First-principles data

formula  space group  system  functional  remark  result
substitutional C on the Si site at the Si-terminated NiSi₂(111)/Ta-terminated WC-type TaN(0001) coincidence interface  -  one solute atom per 0.88 nm², matched at 7:12 surface cells, rotated by 10.9°, TaN strained by -1% and -1%  RPBE  not checked against measurements; an idealized interface, with no sites tried inside the TaN  segregation energy from its most stable form, off the lattice sites beside an empty Si site, in bulk NiSi2 (negative if bound) (most stable site) -2.08 eV
MgZn7Se8  F-43m  interstitial Pd, an ordered alloy  DD-RSH-CAM  a lower state may be missing; less sure for a partly filled d or f shell; this method missed its lab check  transition level ε(+/0) measured from the VBM 1.35 eV; transition level ε(+/0) measured down from the CBM 1.85 eV
Ga₂O₃ in the amorphous state  -  Ga atom (bonded to 4 O; 3.90 Å from the defect) at an O vacancy holding one H (charge +1; as H on metal; the missing O was bonded to 3 Ga; nearest metals Ga at 2.0 Å, Ga at 2.0 Å, Ga at 2.2 Å, Ga at 3.1 Å and Ga at 3.3 Å)  LAK on r2SCAN geometries  such values missed their lab check; a learned potential made the glass  nuclear quadrupole coupling constant C_Q of ⁷¹Ga -19.8 MHz
protonolysis reaction Ta(OH)Br₄(g) + H₂O(g) → Ta(OH)₂Br₃(g) + HBr(g)  -  -  transition-state theory with Eckart tunneling on PW6B95-D3(BJ)//ωB97X-D3(BJ)  the same calculation in ωB97M-V missed its lab check on rates  log10 k at 100 °C (high-pressure limit, k in cm³ molecule⁻¹ s⁻¹) -15.0; log10 k at 200 °C (high-pressure limit, k in cm³ molecule⁻¹ s⁻¹) -14.7; log10 k at 300 °C (high-pressure limit, k in cm³ molecule⁻¹ s⁻¹) -14.5; log10 k at 400 °C (high-pressure limit, k in cm³ molecule⁻¹ s⁻¹) -14.3
net deposition reaction 5MoI₄(g) + 8SiH₃CH₃(g) = Mo₅Si₃(s) + 5SiI₄(g) + 8H₂(g) + 8CH₄(g)  -  -  optB88-vdW//rev-vdW-DF2  this method missed its lab check, putting depositions too far uphill  electronic reaction energy ΔEr -12.27 eV; Gibbs free energy of reaction at 200 °C and 1 bar partial pressure of each gas -14.93 eV; Gibbs free energy of reaction at 300 °C and 1 bar partial pressure of each gas -15.50 eV; Gibbs free energy of reaction at 400 °C and 1 bar partial pressure of each gas -16.08 eV
missing oxygen atom in amorphous In-Ga-Zn oxide with In, Ga and Zn in the atomic ratio 3:1:2  -  168-atom sample no. 3  HSE06 (relaxed in HSE06) + transition-state theory with r2SCAN prefactors  a learned potential made the glass; not checked against measurements; corrected for the glass's own relaxation  log10 of the defect diffusion coefficient in cm²/s at 300 °C, with the Fermi level at the CBM and trapping at charge 0 -13.9
silicon-I  -  complex of a substitutional bismuth impurity and nitrogen in an interstitial position, charge +1, spin 1/2, about Cs symmetry, nucleus: Si with 4 Si at 2.34 to 2.36 Å, 3.73 Å from the atom with the most spin, mean of 2 alike  HSE06  sensitive to the k-mesh  atomic spin population (Voronoi partitioning) 0.027 electrons; s-orbital spin population in the atom's PAW sphere 0.003 electrons; p contribution to the site's PAW-sphere spin magnetisation 0.009 electrons; d-orbital spin population in the atom's PAW sphere 0.001 electrons
a-InGaZnO₄ terminated by OH at an areal density of 6.9 nm⁻²  -  band of the Si-H stretch of SiH2 bonded to N and O (the higher in wavenumber of 2 such; one mode per cell) at the reacting site before the step O-SiH2(NHtBu)* + H2O → O-SiH2(OH)* + tBuNH2 (earlier: SiH2(NHtBu)2 binds at O-H and loses NHtBu as tBuNH2), 1.2 nm² cell  PBEsol  such values missed their lab check in r2SCAN+rVV10; one small patch, and a learned potential made the glass  harmonic vibrational frequency 2176 cm^-1